First-principles data

rMS-RPBEl run on MgYSn2 (#123) finished: DOS within ~0.2 eV of EF = 0.462 states/eV per atom, mean Fermi speed = 7.144 10⁵ m/s
DFT (PBEsol) run on SrAlPt2Sn (#119) finished: electrical resistivity at 300 K = 14.1 μΩ-cm
DFT (PBEsol) run on Li3Zr3Pd2PtGa3 (Imm2) finished: E_f = -0.73 eV atom⁻¹
DFT-LDA run on HfRuCoZn (#216), on the lattice of HfRuCoAl finished: net magnetization = 0.00 Bohr magnetons per atom
HSE06 hybrid DFT run on Cu2HgSiSeS2Te (#8) (remark: without LO-TO splitting) finished: highest optical phonon frequency at Γ = 481 cm^-1
PET-OMAD-S (machine-learned potential) run on Sr2PdPtGe6 (#38) finished: average volume per atom = 20.2 Å3/atom
PET-OMat-S (machine-learned potential) run on CaPdTe (F-43m) finished: polycrystalline longitudinal sound velocity = 3.932 km s⁻¹, aggregate shear-wave velocity VS = 2.041 km s⁻¹, Debye temperature derived from elastic moduli = 232.6 K
HSE12s run on SrMgTiPt2 (#119) finished: calculated band-gap energy = 0.00 eV
PET-OMat-S (machine-learned potential) run on ordered Nb0.5Ta0.5Al5 (#149) finished: average volume per atom = 16.3 Å3/atom
DFT-LDA run on ordered Sr0.25Ca0.75S (#123), +1.5% uniaxial strain along [110] finished: calculated smallest direct gap = 2.068 eV
HSE06 hybrid DFT run on InAu2Bi (#59) finished: average volume per atom = 24.1 Å3/atom
PBEsol+SOC run on Ag2MnSnSe4 (#121) finished: DOS within ~0.2 eV of EF = 0.092 states/eV per atom, largest local magnetic moment (spin contribution) = 4.191 μB, maximum magnitude of the site-projected orbital moment = 0.016 μB
MACE-MPA-0 (machine-learned potential) run on Cu2GaFeTe4 (#82) finished: E_f = -0.15 eV atom⁻¹
DFT (PBEsol) run on CdInGaSe2Te2 (#5), +1.2% uniaxial strain along [001] finished: strain-induced change in total energy = 0.384 meV atom⁻¹, σ_uniaxial (tensile > 0) = 0.343 GPa
HSE06 hybrid DFT run on Lu4N2O3 (#12) finished: calculated band-gap energy = 3.12 eV
DFT (PBEsol) run on Ta2Co3Ni (R-3m) finished: aggregate shear-wave velocity VS = 3.175 km s⁻¹, Debye temperature derived from elastic moduli = 456.9 K
PBEsol+DMFT run on HfTi2S5Se (P3m1), on the lattice of HfZr2S5Se finished: largest lasting magnetic moment of any d shell in the paramagnetic regime = 0.000 μB, maximum equal-time d-shell moment = 1.427 μB
rVV10 run on HfSSe (#12) finished: average volume per atom = 25.0 Å3/atom
r2SCAN meta-GGA run on BaSr5Se2Te4 (C2/m) (remark: doubtful) finished: electron effective mass m* = 0.39 m0
r2SCAN+D3(BJ)-ATM run on Ba3TaNbO8 (#160) finished: electron effective mass m* = 0.45 m0
HSE06 hybrid DFT run on Cu2InGaS4 (I-4) finished: calculated smallest direct gap = 1.708 eV
HSE06 hybrid DFT run on Ag5Cu (#123) finished: softest optical mode frequency at q = 0 (negative if unstable) = 51.62 cm^-1
mTASK run on Pb3Cl3I2Br (#146) finished: direction-averaged hole mass mh (harmonic mean) = 1.156 m0
DFT-LDA run on Sc2Ni2Si (#71), -1.5% biaxial strain in the (001) plane finished: average volume per atom = 14.3 Å3/atom
DFT-LDA run on V2W (#139) finished: average volume per atom = 13.4 Å3/atom
DFT-LDA run on ZnMg3SeTeS2 (Pmm2) (remark: doubtful: it includes the strain energy of another functional's geometry) finished: E_f = -1.07 eV atom⁻¹
PET-OMat-S (machine-learned potential) run on SrAu2GaSn (#44) (remark: without LO-TO splitting) finished: highest optical phonon frequency at Γ = 200 cm^-1
LDA+U run on MgCd2CuO4 (R3m) finished: calculated band-gap energy = 0.00 eV
r2SCAN meta-GGA run on ordered Sn0.5Ge0.5O2 (#65) finished: Debye temperature derived from elastic moduli = 638.8 K
r2SCAN meta-GGA run on HgGa2S2Se2 (C2) finished: softest optical mode frequency at q = 0 (negative if unstable) = 47.23 cm^-1, mean electronic dielectric constant ε∞ = 6.781, static refractive index n(0) averaged over directions = 2.604
PET-MAD-S 1.6 (machine-learned potential) run on VAl (#63) finished: average volume per atom = 14.3 Å3/atom
r2SCAN meta-GGA run on PdNi2 (#69) finished: average volume per atom = 12.1 Å3/atom